Formula  Space group  Method  Remark  Result
Mn<sub>3</sub>GaVSe<sub>8</sub> (manganese gallium vanadium selenide)  R3m  Boltzmann equation in r²SCAN  without scattering by electrons or spins; metallic, and in good metals electrons carry most of the heat; the lattice part leaves out scattering by electrons, so may be too high  r2SCAN Boltzmann-transport lattice thermal conductivity anisotropy (highest/lowest direction) at 300 K 1.02; worst-direction phonon thermal conductivity k<sub>ph</sub> at 300 K (Boltzmann transport, r2SCAN) 1.83 W m-1 K-1; avg. lattice thermal conductivity (LTC) at 300 K with the r2SCAN meta-GGA 1.86 W m-1 K-1
TlDy<sub>3</sub>Te<sub>2</sub> (thallium dysprosium telluride)  Immm  Boltzmann equation in r²SCAN  without scattering by electrons; metallic, and in good metals electrons carry most of the heat; the lattice part leaves out scattering by electrons, so may be too high  r2SCAN Boltzmann-transport lattice thermal conductivity anisotropy (highest/lowest direction) at 300 K 1.90; r2SCAN phonon thermal conductivity κ<sub>ph</sub> in the direction of poorest heat conduction at 300 K 7.76 W m-1 K-1; average lattice thermal conductivity at 300 K from the Boltzmann transport equation with r2SCAN 10.33 W m-1 K-1